Simulation summary

r²SCAN predicts that a (111)-oriented surface of Li2PtH6 (space group Fm-3m) (15.3 Å thick layer) has a γ_surf of 0.18 J/m².

BLYP predicts that Heusler ScPd2Al (space group Fm-3m) (remark: doubtful: it includes the strain energy of another functional's geometry) has a formation energy of -0.93 eV atom⁻¹.

MS1 predicts that ordered In0.4Ga0.4Al0.2As0.6Sb0.4 (space group Cm) has a computed band gap of 0.00 eV.

HSE06 predicts that ordered CsNa1.5Li0.5As (space group Pm) has a computed maximum bandgap in the neighbourhood of the Fermi energy of 0.845 eV and a computed E_gap (HOMO-LUMO) of 0.845 eV.

PBEsol gives the (001) surface of Ti2Ta2Nb2C3 (space group C2/m) (7.2 Å film) a density of states N(E) averaged over approximately EF ± 0.2 eV of 0.835 states/eV per atom.

HSE06 predicts that Cd2SnSe4 (space group I-42m) has a computed maximum bandgap in the neighbourhood of the Fermi energy of 2.028 eV and a computed E_gap (HOMO-LUMO) of 2.028 eV.

HSE06 predicts that a slab model of the (001) surface of TiPtAu (slab thickness of about 8 Å, indexed in the ordered cell, Au atoms nearest the surface replaced with Cu) has a computed band gap of 0.00 eV.

r2SCAN+D3(BJ) gives ordered PtS0.75Se1.25 (space group Cm) an atomic volume of 20.1 Å3/atom.